Calculated properties

Within DD-RSH-CAM, Re on the Si site (ReSi) in zircon-type ZrSiO4 is found to have a d_min(Re–O), q = -5 of 1.95 Å and a displacement of Re from the lattice site in charge state -5 of 0.52 Å.
Re on the Zn site (ReZn) in inverse spinel Zn2SnO4 (P4122) (site 4a, first coordination shell 6 × O, average site–O distance 2.13 Å) was studied in r2SCAN meta-GGA, where its d_min(Re–O), q = +4 equals 1.88 Å, its displacement of Re from the lattice site in charge state +4 equals 0.00 Å, its d_min(Re–O), q = +3 equals 1.95 Å, its displacement of Re from the lattice site in charge state +3 equals 0.03 Å, its d_min(Re–O), q = +2 equals 2.02 Å and its displacement of Re from the lattice site in charge state +2 equals 0.08 Å.
Within HSE06 hybrid DFT, Re on the Mg site (ReMg) in MgZnO2 (Pmc21) (ordered alloy) is found to have a d_min(Re–O), q = +1 of 1.87 Å, a displacement of Re from the lattice site in charge state +1 of 0.45 Å, a d_min(Re–O), q = 0 of 1.85 Å and a displacement of Re from the lattice site in charge state 0 of 0.46 Å.
Re on the Nb site (ReNb) in B-Nb2O5 (C2/c) was studied in DD-RSH-CAM (remark: this charge state isn't settled), where its d_min(Re–O), q = +2 equals 1.70 Å, its displacement of Re from the lattice site in charge state +2 equals 0.10 Å, its d_min(Re–O), q = +1 equals 1.69 Å, its displacement of Re from the lattice site in charge state +1 equals 0.10 Å, its d_min(Re–O), q = 0 equals 1.77 Å and its displacement of Re from the lattice site in charge state 0 equals 0.13 Å.
Re on the Hf site (ReHf) in HfZrO4 (P-1) (ordered alloy) was studied in DD-RSH-CAM, where its d_min(Re–O), q = +3 equals 1.78 Å, its displacement of Re from the lattice site in charge state +3 equals 0.05 Å, its d_min(Re–O), q = +2 equals 1.83 Å, its displacement of Re from the lattice site in charge state +2 equals 0.05 Å, its d_min(Re–O), q = +1 equals 1.94 Å and its displacement of Re from the lattice site in charge state +1 equals 0.04 Å.
Within DD-RSH-CAM, Re on the Ti site (ReTi) in Pb2ZrTiO6 (R3m) (remark: this charge state isn't settled) is found to have a d_min(Re–O), q = +3 of 1.79 Å, a displacement of Re from the lattice site in charge state +3 of 0.11 Å, a d_min(Re–O), q = +2 of 1.76 Å, a displacement of Re from the lattice site in charge state +2 of 0.11 Å, a d_min(Re–O), q = +1 of 1.88 Å and a displacement of Re from the lattice site in charge state +1 of 0.10 Å.